* wet-etch step in which aqueous NH$_2$OH, reacting through its O, breaks the Si-O bond of Si(OSiH$_3$)F$_2$-OSiH$_3$ (cluster model for SiO$_2$), associative attack at 1 molar etchant, with 3 more water molecules included explicitly: r²SCAN-D4/SMD//B3LYP-D4 (remark: this method missed its lab check) free energy of activation ΔG$_{act}$ (25 °C, max. rise from reactants or any prior minimum) 42.1 kJ/mol, base-10 logarithm of the per-bond Eyring rate in s⁻¹ at 25 °C and an etchant concentration of 1 mol L⁻¹ 5.4
* a-In–Ga–Zn–O with cation ratio In:Ga:Zn = 2:1:1, In atom (bonded to 6 O; 3.78 Å from the defect) at an O vacancy with one H 2.9 Å away (charge -1; as H on metal; the missing O was bonded to 2 In, 1 Ga and 1 Zn; the metals nearest to the vacant site are Ga at 1.6 Å, In at 1.9 Å, Zn at 2.3 Å, In at 2.3 Å and Zn at 3.0 Å): HSE06 on r²SCAN geometries (remark: such values missed their lab check, which had only other elements; a learned potential made the glass; it may ionize in a larger cell; metals trap two of the electrons, and in HSE06 such forms are almost never as stable as charge +1) ¹¹⁵In quadrupolar coupling constant C_Q -234 MHz
* tetragonal rutile tin(IV) oxide, Ca-for-Sn substitution, global-minimum configuration found for each charge state: DD-r²SCAN (remark: the supercell may bias an open shell's anisotropy; not checked against measurements) slope of the defect formation energy versus biaxial strain in the (001) plane (tensile positive) for charge state 0 -222 meV/%, formation energy change per unit tensile strain under [100] uniaxial stress, defect charge 0 -44 meV/%
* H_i defect in amorphous In-Si oxide, cation ratio In:Si = 5:1, N = 155 atoms, sample 2, E$_F$ − E$_{CBM}$ = 0, with respect to ½H$_2$: HSE06 (relaxed in HSE06) (remark: a learned potential made the glass; not checked against measurements) site-minimum formation energy, charge +1 -1.44 eV, minimum E$_{form}$ over sites (q = -1, non-hydride structures omitted at q = -1) 0.42 eV
* O vacancy near the interface of amorphous Al$_2$O$_3$ on monolayer WSe$_2$, 1.7 Å into the amorphous Al2O3 from interface 1, total charge 0, reaction: the O vacancy + H2 → 2 H on its cations: r²SCAN+rVV10 (remark: one path at one site in one model; may include a change elsewhere in the stack; only H's modes are counted; not checked against measurements) ΔZPE of the forward barrier for H -0.066 eV, zero-point energy of the transition state minus that of the reactant state, with deuterium -0.047 eV, zero-point correction to the reverse barrier with hydrogen -0.106 eV, ΔZPE‡_rev (D) -0.075 eV, reaction ZPE change, products minus reactants, with ¹H 0.040 eV, zero-point vibrational energy (ZPVE) correction to the energy of reaction, deuterium case 0.029 eV
* ferroelectric Pca2_1 Hf$_{0.5}$Zr$_{0.5}$O$_2$(001) film sandwiched between Ti-terminated TiN(111) electrodes under short-circuit conditions, 8 cation planes thick, ordered alloy, rock-salt TiN strained to fit the film, abrupt single-domain model, polarization counted from cubic fluorite, polarized from bottom to top, with one added O atom between cation planes 3 and 4 from the bottom, one per 79 Å², neutral cell: r²SCAN+rVV10 (remark: not checked against measurements; the film became distorted at an interface) incorporation energy of the added O relative to O$_2$ at 0 K, uncorrected -3.12 eV, Bader electron transfer from the defect to the bottom electrode atoms -0.12, number of electrons accepted from the defect by the atoms of the top electrode itself, from Bader charge analysis -0.07, Bader charge of the added O -1.28 e
* thermal ALD of Cu on Cu(111) from [Cu(iPr-amd)]2, then CH3CH2OH, doses: 10 Pa for 2 s then 100 Pa for 10 s, with 5 s purges, iPr-amd: N,N'-diisopropylacetamidinate: a mean-field microkinetic model on RPBE//rev-vdW-DF2 (worse than guessing on published processes) (remark: this model missed its lab check; the precursor already loosens a ligand as it lands; the model has no sink for the precursor's carbon, so any that stays limits growth; no growth of Cu, with solid C favoured; that may be false, as this functional puts deposition too far uphill) net growth per cycle (GPC) of Cu at 400 °C 0.00 atoms/nm²
* non-crystalline In-Ga oxide of metal composition In:Ga = 1:1, Ga atom (bonded to 4 O; 3.90 Å from the defect) at an O vacancy holding one H (charge +1; as H on metal; the missing O was bonded to 1 In and 2 Ga; nearest metals Ga at 1.6 Å, In at 2.1 Å, Ga at 2.1 Å, In at 3.5 Å and Ga at 3.7 Å): HSE06 on r²SCAN geometries (remark: such values missed their lab check; a learned potential made the glass) C_Q(⁷¹Ga) -12.9 MHz